First-principles data

crystal & symmetry & case & theory & electronic density of states near the Fermi level (within about 0.4 eV) [states/eV per atom] \\
\hline
C15 TiCo2 & - & Pb(Ti) defect, sublattice concentration 1/8 & LAK & 1.323 \\
rock-salt TiC & Fm-3m & Re substituting for Ti, 1 in 16 & GGA-PBEsol & 0.266 \\
Pd12CuIn3 & P4/mmm & - & vdW-DF3-opt1 & 0.807 \\
Hf3TiN4 & P4/mmm & V(N)⁰ defect (next to 2 Hf and 4 Ti), calculated in a cell of 32 atoms & GGA-PBEsol & 0.346 \\